First-principles data

rock-salt mercury(II) selenide by r2SCAN => calculated density 9.83 g/cm3, formation energy ΔE_cp relative to the most competing phases 144 meV/atom, cohesive energy per atom 1.61 eV atom⁻¹, DOS at E_F 0.59 per eV per atom [expt.: HgSe (F-43m): cohesive energy = 1.82 eV per atom (298 K); HgSe (sphalerite, F-43m): density = 8.25 g/cm³]
orthorhombic aluminium trichloride (space group Fddd) by r2SCAN => ΔE_f -1.77 eV atom⁻¹ [expt.: AlCl3 (C2/m): formation enthalpy = -704.2 kJ/mol (298.15 K)]
monoclinic C2O2F6 (space group C2) by r2SCAN+rVV10 => average volume per atom 12.0 Å^3/atom
orthorhombic beryllium dihydride (space group Ibam) by HSE06+D3 => magnetic moment 0.00 μB per atom
rhombohedral Mg3Al3N5 (space group R3m) by HSE06 => ΔE_f -1.11 eV atom⁻¹
monoclinic Li3CoTa2O8 (space group C2/m) by HSE06 => computed band-gap energy 3.69 eV
hexagonal Hf3Ta2Si3B (space group P6_3/mcm), (21-30) facet by r2SCAN => work function φ 4.45 eV
tetragonal CdIn2SnP4 (space group I-42m) by r2SCAN+rVV10 => bulk modulus B_0 69 GPa
Al4Si4C7 (space group R-3m), pair: Al Si by a learned potential => ML-potential energy change for the most favourable interchange of two atoms (ML-relaxed cells, not DFT-relaxed) -0.81 eV, MLIP energy of the most stable alternative ordering relative to the crystal (smallest cells, or any cell if clearly below the crystal, relaxed with the MLIP but not DFT) 0.0 meV/atom
orthorhombic BaZnSiS4 (space group Ama2) by r2SCAN+rVV10 => average volume per atom 24.6 Å^3/atom
monoclinic MoReSi2 (space group P2_1), (102) facet by r2SCAN => work function φ 4.71 eV
trigonal Zn(OH)2·H2O (space group P31c) by r2SCAN => shear modulus μ 10 GPa, tensile modulus 27 GPa